[HSE] SrGa2B2N (I4/mmm) (remark: without LO-TO splitting): maximum zone-center phonon frequency (no LO-TO splitting) = 1314 cm^-1